DFT results

pristine Ru(0001) compared to a-HfO2 with a surface OH density of 6.7 per nm², initial uptake of (1-ethyl-1,4-cyclohexadiene)(ethylbenzene)ruthenium with no inhibitor, precursor partial pressure 10 Pa; transition-state theory on r2SCAN+rVV10 (no better than guessing on published processes) (remark: this method missed its lab check on sticking probabilities; first steps on ideal surfaces, not a film's selectivity; one patch of a glass that a learned potential made; the limits are for a further step that takes 1 s or no time; this approach missed its lab check on selectivity; uptake on HfO2 may be too low; uptake on Ru(0001) may be too high); lower bound on the orders of magnitude by which uptake is faster on Ru(0001) than on HfO2 at 150 °C 0.0; lower bound on the orders of magnitude by which uptake is faster on Ru(0001) than on HfO2 at 250 °C 7.6; lower bound on the orders of magnitude by which uptake is faster on Ru(0001) than on HfO2 at 350 °C 7.4; upper bound on log10 of the uptake-rate ratio, Ru(0001) to HfO2, at 150 °C 10.3; upper bound on log10 of the uptake-rate ratio, Ru(0001) to HfO2, at 250 °C 12.2; upper bound on log10 of the uptake-rate ratio, Ru(0001) to HfO2, at 350 °C 13.5